## CaHfSb2 (Cm, #8)
SG4 results
calculated energy gap: 0.00 eV

## AgAlSe2 (P42/m)
PET-MAD-S 1.6 (machine-learned potential) results
mean κ_lat (T = 300 K): 1.373 W/m·K
κL (⊥ c, 300 K): 0.641 W/m·K
phonon thermal conductivity along the c-axis at 300 K: 2.837 W/m·K
directionally averaged lattice thermal conductivity at 300 K without isotope scattering: 1.391 W/m·K

## Mg4ZnO5 (I4/m), +1.5% biaxial strain in the (100) plane
DD-PBE0 results
calculated energy gap: 6.09 eV

## In2Ga2Se3Te (R3m, #160)
SevenNet-l3i5+D3(BJ) (machine-learned potential) results
lowest optical phonon frequency at Γ (imaginary shown as negative): 16.21 1/cm

## Y4GaN5 (Immm, #71)
HSE06 results
calculated energy gap: 1.65 eV

## Ti2PtAu (Cmmm)
revTPSS results
remark: doubtful: it includes the strain energy of another functional's geometry
enthalpy of formation: -0.61 eV atom⁻¹

## Ti2NiPd (P4mm, #99)
PET-OMat-S (machine-learned potential) results
lowest optical phonon frequency at Γ (imaginary shown as negative): 120.8 1/cm

## Zn3STe2 (Cmc21, #36)
r²SCAN results
enthalpy of formation: -0.68 eV atom⁻¹

## Mg3ZnO4 (P-43m)
r²SCAN results
volume per atom: 11.8 Å³/atom

## TiNbZr4Zn6 (I4/mmm, #139)
PBEsol results
remark: doubtful: the cell and its end members may not have kept one structure
ΔH_mix relative to TiZr2Zn3 (P4/mmm) and NbZr2Zn3 (P4/mmm): 13.09 meV per atom

## Mg2GeTe4 (I-42m, #121)
HSE06 results
remark: without LO-TO splitting
maximum zone-center phonon frequency (no LO-TO splitting): 249 1/cm

## Ni2CuSi (I4/mmm, #139)
HSE06 results
enthalpy of formation: -0.34 eV atom⁻¹

## BaInBO3F2 (P63/m)
PBEsol results
electron effective mass m*: 0.49 m₀

## TaNbAsSb (Pc)
PET-OMAD-S (machine-learned potential) results
enthalpy of formation: -0.34 eV atom⁻¹

## K2TeBr4I2 (I4/m, #87), using the Rb2TeBr4I2 cell parameters
r²SCAN results
calculated energy gap: 2.07 eV

## NbRu5Al4 (P4/mmm, #123)
BLYP results
electronic DOS in a window of about ±0.2 eV centered on the Fermi energy: 0.660 states/eV per atom

## SrCu2Sn2 (C2/m), +2% uniaxial strain along [001]
r2SCAN-L results
electronic DOS in a window of about ±0.2 eV centered on the Fermi energy: 0.383 states/eV per atom

## Na2PbGeCl6 (R3, #146)
MACE-MPA-0 (machine-learned potential) results
volume per atom: 29.2 Å³/atom

## Ti4CuAl5 (P-6m2)
EAM (force field) results
remark: without LO-TO splitting
maximum zone-center phonon frequency (no LO-TO splitting): 285 1/cm

## Ga4PAs2Sb (P-4m2, #115)
MS1 results
volume per atom: 23.7 Å³/atom

## InGaB2N4 (R3m, #160)
r²SCAN results
calculated direct gap Eg,dir: 1.077 eV

## CaMgZnWO6 (R3, #146)
PBEsol results
enthalpy of formation: -2.37 eV atom⁻¹

## Ga3AlSb3As (Pm, #6)
HSE06 results
volume per atom: 27.5 Å³/atom

## OsO4 (I-42m), at 2 GPa
r2SCAN+rVV10+SOC results
calculated energy gap: 3.35 eV